| formula | symmetry | theory | mixing energy relative to GeSiO4 and GeTiO4 in the Pmmm structure [meV per atom] |
|---|---|---|---|
| Ge2TiSiO8 | Pmmm | RPA@r²SCAN | 19.41 |